AuSn₄ (space group I4₁/a), (110) slab, 4.4 Å film
functional: r²SCAN
work function Φ: 4.32 eV

WRh₈ (space group I4/mmm)
functional: PBEsol
c33: 463.9 GPa
c44: 214.6 GPa
ν (Hill average): 0.259
longitudinal acoustic velocity (polycrystalline average): 6.243 km s⁻¹
transverse sound velocity vt of the polycrystalline aggregate: 3.558 km s⁻¹
Debye temperature (elastic): 492.1 K

Mn₂CrGeS₆ (space group R3)
functional: HSE06
DOS near EF (about ±0.4 eV): 0.278 states/eV per atom
degree of spin polarisation around EF: 26.67 %
maximum site-projected spin moment: 4.156 μB

Co₃BSn (space group Pm-3m), neutral vacant Sn site, 35-atom cell
functional: r²SCAN
average outward displacement of the defect's nearest neighbors: 0.057 Å
largest displacement of a host atom: 0.084 Å

B2 IrAl (space group Pm-3m), Mo substituting for Al, 1 in 16
functional: r²SCAN
cell length a: 3.007 Å
mean dopant-site bond length (CN = 8): 2.649 Å
volume change per atom: 1.422 %

Nb2W2S5Se3 (space group Pm), Te substituting for Se (site 1 of 3), 1 in 6
functional: HSE06+D3(BJ)
remark: doubtful: the cell isn't fully relaxed
substitution energy: 0.86 eV

Tl2ReBr6 (space group C2/m), Se substituting for Br (site 1 of 2), 1 in 24
functional: rVV10
remark: not the ground state
substitution energy: 1.30 eV

Sc2Co3Al (space group R-3m)
functional: r²SCAN
cell length a: 5.042 Å
c lattice constant: 11.41 Å

NaH2I (space group P21/m), Ca substituting for Na, 25% Ca
functional: r2SCAN+D3(BJ)
cell length a: 4.516 Å
lattice constant b: 4.409 Å
c lattice constant: 9.092 Å
mean dopant-site bond length (CN = 2): 2.176 Å
volume change per atom: -1.834 %

Hf₃Ru₄Fe (space group P4/mmm), neutral vacant Fe site, 32-atom cell
functional: r²SCAN
DOS near EF (about ±0.4 eV): 0.492 states/eV per atom
degree of spin polarisation around EF: 8.97 %
total spin moment ms of the cell: 12.35 μB
maximum site-projected spin moment: 3.432 μB

Ca2Ni2GaC (space group Immm), neutral Ca interstitial, 24-atom cell, from the pure elements
functional: r2SCAN+rVV10
defect formation enthalpy ΔHf: 2.43 eV

NiAu2Ga2 (space group P3m1)
functional: HISS
calculated band-gap energy: 0.00 eV

LiBrF4 (space group I-4), neutral F vacancy, 48-atom cell, from the pure elements
functional: LDA
remark: doubtful: it includes the strain energy of another functional's geometry
defect formation enthalpy ΔHf: 2.92 eV

ZnO (space group I4/m), (110) slab, 5.8 Å film
functional: PBEsol
EA: 4.21 eV
experiment: ZnO (P63mc): electron affinity 4.3 eV (n-type)

Fe₅Co₃PdNi (space group P4mm), (110) slab, 3.8 Å film
functional: HSE06
net magnetic moment μ: 2.25 μB per atom

ordered TiAuAl₀.₅Ga₁.₅ (space group Fmmm)
functional: r²SCAN
E_f: -0.46 eV/atom